Calculated properties

Within GGA-PBEsol, CoSb2-type RhP<sub>2</sub>(100) (slab thickness = 10.6 Å) is found to have an E<sub>surf</sub> of 1.29 J/m^2.